hybrid DFT (HSE06) run on Sr-La-Ag-Pb compound SrLaAg2Pb2 in P-3m1, trigonal finished: enthalpy of formation = -0.53 eV per atom
WC run on Mg3HgO4 (magnesium mercury oxide) in P3m1, trigonal finished: enthalpy of formation = -2.10 eV per atom
DFT (PBEsol) run on Ir-Rh-Cd-Pb compound IrRhCdPb in F-43m, cubic, in the unit cell of IrRhCdGa (remark: without LO-TO splitting) finished: highest phonon wavenumber at q = 0 (without LO–TO splitting) = 224 cm⁻¹
optB88-vdW run on Ba4PtP (barium platinum phosphide) in P2/m, monoclinic finished: DOS near EF (about ±0.4 eV) = 0.728 states/eV per atom
DFT (PBEsol) run on Fe3Ga2InIr3Ti3 in Imm2, orthorhombic finished: average volume per atom = 13.5 Å^3/atom
DFT-LDA run on Sc6CuAuIn4 in I4/mmm finished: DOS near EF (about ±0.4 eV) = 0.868 states/eV per atom
DFT (PBEsol) run on Mg3ZnSe4 (magnesium zinc selenide) in Cmmm, orthorhombic (remark: doubtful) finished: static relative permittivity = 30.3
PBEsol+D3(BJ) run on As3Cs2K2Mg4Sb in I4mm, tetragonal, -1.5% equibiaxial strain in (001) finished: average volume per atom = 27.7 Å^3/atom
DFT (PBEsol) run on GeO5Sb2 in Cmc2_1, orthorhombic finished: CBM effective mass = 0.58 m₀
PBEsol+U run on S2SeZn3 in R3m, rhombohedral, +3% equibiaxial strain in (0001) finished: energy relative to the unstrained structure = 14.97 meV atom⁻¹, half-trace of the in-plane stress tensor (compression negative) = 4.051 GPa
DFT (PBEsol) run on Ta2O5 (tantalum oxide) in Cmmm, orthorhombic, +2% equibiaxial strain in (001) finished: energy relative to the unstrained structure = 18.57 meV atom⁻¹, half-trace of the in-plane stress tensor (compression negative) = 10.61 GPa
PET-MAD-S 1.6 (machine-learned potential) run on AgAuCuNbTe4 in P222, orthorhombic (remark: without LO-TO splitting) finished: highest phonon wavenumber at q = 0 (without LO–TO splitting) = 240 cm⁻¹
DFT (r2SCAN) run on Ba3Pb2SnS6 in C2 finished: average volume per atom = 30.2 Å^3/atom
DFT (PBEsol) run on YAlN2 in P3m1, -1% biaxial strain in the (10-10) plane finished: average volume per atom = 14.0 Å^3/atom
r2SCAN+rVV10 run on La2CoNiO6 in R-3 finished: magnetic moment = 0.30 μB per atom
DFT (PBEsol) run on In5P4Sb in Cm, monoclinic, uniaxial [100] strain of +3%, laterally clamped (remark: without LO-TO splitting) finished: highest phonon wavenumber at q = 0 (without LO–TO splitting) = 310 cm⁻¹
DFT (r2SCAN) run on RbLiMgCl4 (rubidium lithium magnesium chloride) in I4mm, tetragonal finished: CBM effective mass = 0.48 m₀
DFT (PBEsol) run on CdHg3Zn2Te6 (cadmium mercury zinc telluride) in P3m1, trigonal finished: average volume per atom = 32.2 Å^3/atom
hybrid DFT (HSE06) run on BBaO3 in P1, triclinic finished: computed minimum direct energy gap = 5.888 eV
DFT (r2SCAN) run on ScCoIr2B2 (scandium cobalt iridium boride) in Cccm, orthorhombic, biaxially strained by +2% in the (010) plane, cell otherwise fixed finished: DOS near EF (about ±0.4 eV) = 0.427 states/eV per atom, energy relative to the unstrained structure = 17.00 meV atom⁻¹, half-trace of the in-plane stress tensor (compression negative) = 10.78 GPa
hybrid DFT (HSE06) run on MnFe2ZnN (manganese iron zinc nitride) in P4/mmm, tetragonal, biaxially strained by +2% in the (110) plane, cell otherwise fixed finished: magnetic moment = 1.74 μB per atom
DFT (PBEsol) run on CsK2Ag3C6 (cesium potassium silver carbide) in C2/m, monoclinic (remark: doubtful: it relaxed to a cell whose proportions differ from the given one's by over 8%) finished: hole conductivity effective mass (directional harmonic mean) = 0.967 m₀, G_Hill = 13.86 GPa, polycrystalline Young's modulus (Hill) = 35.92 GPa, highest phonon frequency at q = 0 for the cell used in the calculation = 1976 cm⁻¹, excess enthalpy over a mechanical mixture of P4/mmm CsAgC2 and P4/mmm KAgC2 = 12.67 meV atom⁻¹, ν_VRH = 0.296
PET-OMAD-S (machine-learned potential) run on Hg3ZnSeTe3 in R3m (remark: without LO-TO splitting) finished: highest phonon wavenumber at q = 0 (without LO–TO splitting) = 181 cm⁻¹
DFT (PBEsol) run on STeY2 in R-3m, rhombohedral finished: room-temperature resistivity = 48.5 micro-ohm cm